Calculated properties

| formula | symmetry | theory | result |
|---|---|---|---|
| Tl2Mg12Cd4InAlSe18 | Pm | r2SCAN | net magnetization 0.00 μB/atom |
| CaMo2O7 | P21 | HSE06 | mean atomic volume 19.0 Å³ per atom |